According to DFT-r2SCAN, YBiO4 (C2/c, no. 15) (at 300 K) has a median heat-carrier MFP of 21 nm, a median velocity of the phonons responsible for heat conduction of 2.6 km s⁻¹ and a median phonon lifetime (heat-carrying modes) of 7.7 ps.
At the DFT-r2SCAN level, Zn3(AsO4)2 (P2_1/c, no. 14) (at 300 K) shows a median heat-carrier MFP of 4.0 nm, a median velocity of the phonons responsible for heat conduction of 2.1 km s⁻¹ and a median phonon lifetime (heat-carrying modes) of 1.8 ps.
According to DFT-r2SCAN, BaGeIrO6 (P312, no. 149) (at 600 K) has a median heat-carrier MFP of 11 nm, a median velocity of the phonons responsible for heat conduction of 2.5 km s⁻¹ and a median phonon lifetime (heat-carrying modes) of 4.7 ps.
At the DFT-r2SCAN level, ZnAl2SeS3 (P1, no. 1) (at 300 K) shows a median heat-carrier MFP of 150 nm, a median velocity of the phonons responsible for heat conduction of 3.1 km s⁻¹ and a median phonon lifetime (heat-carrying modes) of 44 ps.
According to r2SCAN+rVV10, KSnAs (P6_3mc, no. 186) (at 300 K) has a median heat-carrier MFP of 28 nm, a median velocity of the phonons responsible for heat conduction of 1.8 km s⁻¹ and a median phonon lifetime (heat-carrying modes) of 16 ps.
At the DFT-r2SCAN level, CaMg2CrN4 (Pmn21) (at 300 K) shows a median heat-carrier MFP of 88 nm, a median velocity of the phonons responsible for heat conduction of 4.0 km s⁻¹ and a median phonon lifetime (heat-carrying modes) of 15 ps.
According to r2SCAN+rVV10, Sr2SiTe2S2 (P2_1/m, no. 11) (at 600 K) has a median heat-carrier MFP of 9.2 nm, a median velocity of the phonons responsible for heat conduction of 1.9 km s⁻¹ and a median phonon lifetime (heat-carrying modes) of 4.3 ps.
At the DFT-r2SCAN level, zinc-blende BeS (F-43m, no. 216) (at 300 K) shows a median heat-carrier MFP of 150 nm, a median velocity of the phonons responsible for heat conduction of 4.9 km s⁻¹ and a median phonon lifetime (heat-carrying modes) of 28 ps.
At the r2SCAN+rVV10 level, AuBr (P42/ncm) (at 300 K) shows a median heat-carrier MFP of 3.6 nm, a median velocity of the phonons responsible for heat conduction of 1.0 km s⁻¹ and a median phonon lifetime (heat-carrying modes) of 3.3 ps.
At the r2SCAN+U level, Rb2CoF4 (I4/mmm, no. 139) (at 300 K) shows a median heat-carrier MFP of 15 nm, a median velocity of the phonons responsible for heat conduction of 2.2 km s⁻¹ and a median phonon lifetime (heat-carrying modes) of 6.2 ps.
At the r2SCAN+rVV10 level, Sr5CaTe6 (C2/m, no. 12) (at 600 K) shows a median heat-carrier MFP of 15 nm, a median velocity of the phonons responsible for heat conduction of 1.8 km s⁻¹ and a median phonon lifetime (heat-carrying modes) of 7.9 ps.
At the DFT-r2SCAN level, sigma-Ta2Al (P4_2/mnm, no. 136) (at 600 K) shows a median heat-carrier MFP of 57 nm, a median velocity of the phonons responsible for heat conduction of 2.4 km s⁻¹ and a median phonon lifetime (heat-carrying modes) of 24 ps.
According to r2SCAN+U, CrSnAsO6 (P4_2nm, no. 102) (at 300 K) has a median heat-carrier MFP of 120 nm, a median velocity of the phonons responsible for heat conduction of 4.2 km s⁻¹ and a median phonon lifetime (heat-carrying modes) of 22 ps.
According to DFT-r2SCAN, MgAgAs-type LuNiSb (at 600 K) has a median heat-carrier MFP of 25 nm, a median velocity of the phonons responsible for heat conduction of 2.4 km s⁻¹ and a median phonon lifetime (heat-carrying modes) of 9.5 ps.
At the DFT-r2SCAN level, MgSe2O5 (Pbcn, no. 60) (at 600 K) shows a median heat-carrier MFP of 10 nm, a median velocity of the phonons responsible for heat conduction of 2.3 km s⁻¹ and a median phonon lifetime (heat-carrying modes) of 4.3 ps.
According to DFT-r2SCAN, La2Fe2S5 (Cmc21) (at 300 K) has a median heat-carrier MFP of 6.9 nm, a median velocity of the phonons responsible for heat conduction of 2.4 km s⁻¹ and a median phonon lifetime (heat-carrying modes) of 2.9 ps.
At the r2SCAN+rVV10 level, RbLiLa2Se4 (Cmcm) (at 300 K) shows a median heat-carrier MFP of 22 nm, a median velocity of the phonons responsible for heat conduction of 1.7 km s⁻¹ and a median phonon lifetime (heat-carrying modes) of 11 ps.
According to r2SCAN+rVV10, K2ThSeS2 (C2/m, no. 12) (at 300 K) has a median heat-carrier MFP of 21 nm, a median velocity of the phonons responsible for heat conduction of 1.9 km s⁻¹ and a median phonon lifetime (heat-carrying modes) of 10 ps.
According to DFT-r2SCAN, BaHfGe2O7 (C2, no. 5) (at 600 K) has a median heat-carrier MFP of 8.5 nm, a median velocity of the phonons responsible for heat conduction of 2.7 km s⁻¹ and a median phonon lifetime (heat-carrying modes) of 2.9 ps.
According to DFT-r2SCAN, KNd(SO4)2 (P-1, no. 2) (at 300 K) has a median heat-carrier MFP of 5.8 nm, a median velocity of the phonons responsible for heat conduction of 2.3 km s⁻¹ and a median phonon lifetime (heat-carrying modes) of 2.2 ps.
According to DFT-r2SCAN, Ca2ZnO3 (Cmc2_1, no. 36) (at 300 K) has a median heat-carrier MFP of 35 nm, a median velocity of the phonons responsible for heat conduction of 3.4 km s⁻¹ and a median phonon lifetime (heat-carrying modes) of 9.5 ps.
According to DFT-r2SCAN, La5O2NS4 (C2/m, no. 12) (at 600 K) has a median heat-carrier MFP of 17 nm, a median velocity of the phonons responsible for heat conduction of 2.5 km s⁻¹ and a median phonon lifetime (heat-carrying modes) of 6.3 ps.
According to DFT-r2SCAN, BaSm2PtO5 (P4/mbm, no. 127) (at 300 K) has a median heat-carrier MFP of 12 nm, a median velocity of the phonons responsible for heat conduction of 2.4 km s⁻¹ and a median phonon lifetime (heat-carrying modes) of 5.6 ps.
According to r2SCAN+U, MnSc2SnO6 (R3, no. 146) (at 300 K) has a median heat-carrier MFP of 75 nm, a median velocity of the phonons responsible for heat conduction of 3.6 km s⁻¹ and a median phonon lifetime (heat-carrying modes) of 16 ps.